Ni2(dobdc) (C₈H₂Ni₂O₆) was studied in r2SCAN+rVV10, where its conduction-band density-of-states effective mass equals 16 m₀, its effective DOS N_c (T = 300 K) equals 1.6e+21 cm^-3, its ΔE to next CB (same spin) equals 0.00 eV, its hole effective mass equals 39 m₀, its m*_DOS,h equals 11 m₀ and its effective valence band density of states (300 K) equals 8.7e+20 cm^-3.
Na₂Cu₂Si₄O₁₁ (P1̄) was studied in r2SCAN+U, where its avg. spin mag. moment per Cu (own + induced) equals 1 μ_B.